According to MACE-MPA-0 (machine-learned potential), WTeO6 in P4mm has a Voigt–Reuss–Hill shear modulus of 111.9 GPa, a VRH Young's modulus of 276.4 GPa, a stiffness matrix element C11 of 326.9 GPa, a stiffness matrix element C12 of 197.1 GPa, a stiffness matrix element C13 of 12.32 GPa and a stiffness matrix element C33 of 470.2 GPa.
At the r2SCAN level, AlGa2Sb3 in C2221 shows a Voigt–Reuss–Hill shear modulus of 33.88 GPa, a VRH Young's modulus of 84.12 GPa, a Poisson's ratio (Voigt–Reuss–Hill average) of 0.241, a Vickers hardness (empirical model) of 5.116 GPa and a longitudinal wave velocity of the polycrystalline aggregate of 4.430 km/s.
At the r2SCAN level, wurtzite GaSb in P63mc shows a Voigt–Reuss–Hill shear modulus of 32.86 GPa, a VRH Young's modulus of 81.87 GPa, a stiffness matrix element C11 of 100.5 GPa, a stiffness matrix element C12 of 37.29 GPa and a stiffness matrix element C13 of 21.21 GPa. Measurements on GaSb (F-43m) find a shear modulus of 34 GPa (polycrystal, 298 K) and a Young's modulus of 85 GPa (polycrystal, 298 K).
At the PET-MAD-S 1.6 (machine-learned potential) level, Ti3Zr4HfSi8 in Pm shows a Voigt–Reuss–Hill shear modulus of 91.72 GPa and a VRH Young's modulus of 223.7 GPa.
According to SevenNet-l3i5 (machine-learned potential), Al2CdGeO6 in R3 has a Voigt–Reuss–Hill shear modulus of 87.82 GPa, a VRH Young's modulus of 227.9 GPa, a stiffness matrix element C11 of 346.4 GPa, a stiffness matrix element C12 of 156.1 GPa, a stiffness matrix element C13 of 96.34 GPa and a stiffness matrix element C33 of 313.1 GPa.
At the PET-OMat-S (machine-learned potential) level, rock-salt lanthanum bismuthide shows a Voigt–Reuss–Hill shear modulus of 22.64 GPa, a VRH Young's modulus of 58.41 GPa, a stiffness matrix element C11 of 111.0 GPa, a stiffness matrix element C12 of 14.09 GPa and a stiffness matrix element C44 of 12.84 GPa.
According to r2SCAN, SnKAs in P63mc has a Voigt–Reuss–Hill shear modulus of 18.75 GPa, a VRH Young's modulus of 46.25 GPa, a stiffness matrix element C11 of 61.39 GPa, a stiffness matrix element C12 of 18.22 GPa and a stiffness matrix element C13 of 15.77 GPa.
At the PET-OMat-S (machine-learned potential) level, NbTiZrN3 in P3m1 shows a Voigt–Reuss–Hill shear modulus of 124.8 GPa, a VRH Young's modulus of 323.5 GPa, a stiffness matrix element C11 of 410.9 GPa, a stiffness matrix element C12 of 160.4 GPa, a stiffness matrix element C13 of 214.2 GPa and a stiffness matrix element C33 of 389.7 GPa.